Computed values

Compound, Symmetry, System, Theory, Remark, H2O adsorption energy at a metal or metalloid cation site [eV], Relative energy of adsorption ΔEad(CO) − ΔEad(H2O) at a surface metal or metalloid ion [eV]
(100)-oriented FeTi2VO6 surface, "P1, #1", on: cation, r²SCAN+U, with the H2O split, -1.46, 0.36